First-principles data

Task: estimate the DFT-r2SCAN result for monoclinic Sc5O7 (space group C2/m, no. 12).
Answer: atomic volume 12 Å^3/atom

Q: What does DFT-r2SCAN give for RbIn2As2 (space group P63/mmc) (spin-orbit: if heavy)?
A: The minimum over directions of the phonon-limited resistivity ρ at 300 K (r2SCAN, with SOC correction if any) is 52.49 μΩ cm, the resistivity anisotropy ρ_max/ρ_min (r2SCAN, with any spin-orbit correction) is 9.96, the phonon-limited resistivity at 77 K from the Ziman formula (r2SCAN, including any spin-orbit correction) is 14.47 μΩ cm, the (1/ρ)(dρ/dT) of the phonon-limited resistivity at 300 K in r2SCAN with any SOC correction is 0.349 % per K, the r2SCAN Drude scattering time τ of electrons at 300 K, including any SOC correction is 15.6 fs and the r2SCAN plasma energy including any spin-orbit correction is 2.05 eV.

Q: What does DFT-r2SCAN give for rhombohedral Sc4Bi3Se (space group R-3m, no. 166)?
A: The D_calc is 7.26 g/cm³, the energy above the convex hull of competing phases is 40 meV atom⁻¹, the cohesive energy per atom is 4.24 eV per atom and the electronic density of states at the Fermi level N(E_F) is 0.29 per eV per atom.

Task: estimate the HSE06 with independent particles, at 193 nm result for elpasolite K2NaScF6.
Answer: birefringence Δn at 193 nm from the HSE06 band structure (for a photon energy below the direct gap) 0.000 and index of refraction at λ = 193 nm (HSE06, if hν is below the direct bandgap) 1.49

Task: estimate the DFT-r2SCAN result for hexagonal Bi2Ge3O9 (space group P63/m, no. 176).
Answer: computed Kane energy at the minimum direct band gap 0.00 eV

Q: What does DFT-r2SCAN give for rhombohedral Pb2ZrTiO6 (PZT 50/50) (space group R3, no. 146)?
A: The ΔH_f is -2.6 eV per atom.

Task: estimate the DFT-r2SCAN result for orthorhombic Zn2TaN3 (space group Cmc21, no. 36).
Answer: aa component of the lattice thermal conductivity tensor at 300 K (BTE with r2SCAN force constants) 21.45 W/(m K), r2SCAN lattice thermal conductivity κ_L in the b direction at 300 K from the phonon Boltzmann equation 21.96 W/(m K), r2SCAN BTE lattice thermal conductivity along c at 300 K 25.06 W/(m K), r2SCAN BTE mean free path Λ_50 at 50% thermal conductivity accumulation at 300 K 122.6 nm, isotropic average of the lattice thermal conductivity tensor at 300 K without isotopic disorder (phonon Boltzmann equation, r2SCAN meta-GGA) 23.86 W/(m K) and Γ_4ph/Γ_total of heat-carrying phonons at 300 K (r2SCAN, BTE) 7.1 %

Task: estimate the DFT-r2SCAN result for a (11-1) slab of monoclinic Mg2Nb2O7 (space group C2/m, no. 12).
Answer: surface formation energy 0.9 J m⁻²

Q: What does DFT-r2SCAN give for monoclinic Li5NbO5 (space group C2/m, no. 12)?
A: The D_calc is 3.24 g/cm³, the energy above the convex hull of competing phases is 10 meV atom⁻¹ and the cohesive energy per atom is 5.05 eV per atom.

Q: What does DFT-r2SCAN give for a (101) slab of monoclinic VO(AsO4) (vanadyl arsenate) (space group Cc, no. 9)?
A: The surface formation energy is 0.7 J m⁻².

Task: estimate the r2SCAN+rVV10 result for rhombohedral YBi3Te6 (space group R3m, no. 160).
Answer: r2SCAN BTE mean free path Λ_50 at 50% thermal conductivity accumulation at 300 K 23.6 nm, isotropic average of the lattice thermal conductivity tensor at 300 K without isotopic disorder (phonon Boltzmann equation, r2SCAN meta-GGA) 1.46 W/(m K) and Γ_4ph/Γ_total of heat-carrying phonons at 300 K (r2SCAN, BTE) 7.7 %

Q: What does DFT-HSE06 give for monoclinic SmB3O6 (samarium metaborate) (space group C2/c, no. 15)?
A: The high-frequency dielectric constant is 3.03, the minimum optical phonon frequency at q = 0 is 95 cm-1 and the frequency of the highest optical mode at the Γ point (LO–TO splitting included) is 1590 cm-1.